Formula & Symmetry & Case & Functional & Result \\
\hline
Na3LiZnTeO6 & C2 & calculated at 300 K & r²SCAN & lattice thermal conductivity along the a axis 3.7 W/m·K; κL,b 3.6 W/m·K; lattice thermal conductivity along the c axis 3.4 W/m·K \\
As2S5 & C2/c & at 300 K & r2SCAN+rVV10 & lattice thermal conductivity 0.93 W/m·K; κL (isotopically pure) 0.93 W/m·K; κph with boundary scattering for 100 nm grains 0.85 W/m·K; lattice component of thermal diffusivity 0.63 mm²/s; isochoric volumetric heat capacity 1.48 MJ/(m³ K); heat-capacity-weighted anharmonic linewidth (% of frequency) 4.4 \\
Ag2CdO4 (silver cadmium oxide) & I4_1/a & calculated at 600 K & r²SCAN & lattice thermal conductivity 3.2 W/m·K; κL (isotopically pure) 3.3 W/m·K; κph with boundary scattering for 100 nm grains 2.7 W/m·K; lattice component of thermal diffusivity 1.0 mm²/s; isochoric volumetric heat capacity 3.15 MJ/(m³ K); heat-capacity-weighted anharmonic linewidth (% of frequency) 3.6 \\
Sr4GaTaO8 (strontium gallium tantalum oxide) & Cmmm & calculated at 300 K & r²SCAN & lattice thermal conductivity along the a axis 3.9 W/m·K; κL,b 2.8 W/m·K; lattice thermal conductivity along the c axis 3.5 W/m·K \\
LiCaAlN2 & P21/c & at 600 K & r²SCAN & lattice thermal conductivity 4.8 W/m·K; κL (isotopically pure) 4.9 W/m·K; κph with boundary scattering for 100 nm grains 3.8 W/m·K; lattice component of thermal diffusivity 1.5 mm²/s; isochoric volumetric heat capacity 3.31 MJ/(m³ K); heat-capacity-weighted anharmonic linewidth (% of frequency) 3.1 \\
NaYSiO4 & Pnma & calculated at 600 K & r²SCAN & lattice thermal conductivity 2.9 W/m·K; κL (isotopically pure) 2.9 W/m·K; κph with boundary scattering for 100 nm grains 2.4 W/m·K; lattice component of thermal diffusivity 1.0 mm²/s; isochoric volumetric heat capacity 2.85 MJ/(m³ K); heat-capacity-weighted anharmonic linewidth (% of frequency) 3.6 \\
MgGaAlTe2Se2 & C2 & calculated at 300 K & r2SCAN+rVV10 & lattice thermal conductivity along the a axis 5.2 W/m·K; κL,b 6.1 W/m·K; lattice thermal conductivity along the c axis 5.2 W/m·K \\
YMg2Cr3S8 & R-3m & at 300 K & r²SCAN & lattice thermal conductivity along the a axis 11 W/m·K; κL,b 11 W/m·K; lattice thermal conductivity along the c axis 12 W/m·K \\
Sr3Te2S & I4/mmm & at 300 K & r2SCAN+rVV10 & lattice thermal conductivity along the a axis 4.1 W/m·K; κL,b 4.1 W/m·K; lattice thermal conductivity along the c axis 2.5 W/m·K \\
Cu3(TeO3)2Br2 & C2/m & calculated at 300 K & r2SCAN+rVV10 & lattice thermal conductivity 1.9 W/m·K; κL (isotopically pure) 1.9 W/m·K; κph with boundary scattering for 100 nm grains 1.5 W/m·K; lattice component of thermal diffusivity 0.98 mm²/s; isochoric volumetric heat capacity 1.96 MJ/(m³ K); heat-capacity-weighted anharmonic linewidth (% of frequency) 4.7 \\
Yb2Si2O7 & C2/m & at 600 K & r²SCAN & lattice thermal conductivity along the a axis 4.6 W/m·K; κL,b 2.9 W/m·K; lattice thermal conductivity along the c axis 3.5 W/m·K \\
MgNi4O8 (magnesium nickel oxide) & R-3m & calculated at 600 K & r2SCAN+U & lattice thermal conductivity along the a axis 17 W/m·K; κL,b 17 W/m·K; lattice thermal conductivity along the c axis 6.6 W/m·K \\